Simulation summary

[HSE] Ni3Pt4Ru2Fe3 (space group P2/m) (remark: not the ground state): calculated band gap = 0.00 eV